Crystal & Symmetry & Method & Result \\
\hline
Ag2Cl4Hg & I-4 & r2SCAN+rVV10 & energy separation between the two highest valence bands 0.23 eV \\
BiSbAs2 & Pm & r2SCAN+rVV10 & average volume per atom 27.1 Å3/atom \\
Cu3FePd4 & P4/mmm & r²SCAN & ħω_p (intraband, unscreened) 4.95 eV; smallest principal Drude plasma energy ħω_p 4.57 eV; Q_LSP (−ε′/ε″) at 633 nm 0.66; total solar absorptance of an opaque surface 33 %; luminous transmittance T_lum for a 10 nm thin film 21 %; bandwidth of hyperbolic dispersion 0.00 eV \\
Sr4Sn2Bi5 & P2/m & r2SCAN+rVV10 & average atomic basin volume of strontium from Bader analysis 21.6 Å³; average atomic basin volume of tin from Bader analysis 37.9 Å³; average atomic basin volume of bismuth from Bader analysis 43.1 Å³ \\
Bi4SnTe7 & P-3m1 & HSE & theoretical VBM–CBM gap 0.81 eV \\
CrTa2 & Cmcm & r²SCAN & formation enthalpy 0.09 eV atom⁻¹ \\
MnPt6Sn & P4/mmm & r²SCAN & lightness in the CIE L*a*b* color space 82; CIE a* 3; b* value -2; C* (CIELAB color) 3 \\
HgRuTh & Cmcm & r²SCAN & reflectance at a wavelength of 450 nm 57 %; reflectance at a wavelength of 550 nm 52 %; reflectance at a wavelength of 633 nm 55 %; reflectance at a wavelength of 650 nm 55 % \\